Simulation summary

triclinic AgAuIn2Te8 in P-1, No. 2 | optB88-vdW (remark: doubtful: it includes the strain energy of another functional's geometry) | energy of mixing from AuInTe4 and AgInTe4 in the C2/m structure 6.700 meV/atom
orthorhombic YBi3O4Se2 in Amm2, No. 38 | HSE03+SOC | volume 18 Å³/atom